{"formula": "CpRh(η4-C4H6)/N2H4 thermal ALD process for Rh on Rh(211)", "case": "doses: 10 Pa for 2 s then 100 Pa for 10 s, with 5 s purges", "xc": "a mean-field microkinetic model on rev-vdW-DF2 (worse than guessing on published processes)", "remark": "this model missed its lab check; every site acts as a step edge in the model; the precursor already loosens a ligand as it lands; the model has no sink for the precursor's carbon, so any that stays limits growth; no growth of Rh, with solid C favoured; that may be false, as this functional puts deposition too far uphill; not yet steady", "net areal density of Rh atoms added per cycle at 200 °C [atoms/nm²]": 0.0055}
{"formula": "thermal ALD of RhSi on Si-terminated MnP-type RhSi(011) (axes b < a < c) from [RhCl(PF3)2]2, then SiHCl3, then H2", "case": "doses: 10 Pa for 2 s then 100 Pa for 10 s then 100 Pa for 10 s, with 5 s purges", "xc": "a mean-field microkinetic model on rev-vdW-DF2 (worse than guessing on published processes)", "remark": "this model missed its lab check; growth from the precursor alone may be false; some by-products' volatility is assumed; saturation is unsure, as dense layers rebuild the surface; self-limited growth, off the film's composition; the amount may depend on the film's assumed reach", "net areal density of Rh atoms added per cycle at 300 °C [atoms/nm²]": 4.1, "net areal density of Si atoms added per cycle at 300 °C [atoms/nm²]": 2.8, "net areal density of Rh atoms added per cycle at 400 °C [atoms/nm²]": 13, "net areal density of Si atoms added per cycle at 400 °C [atoms/nm²]": 8.7}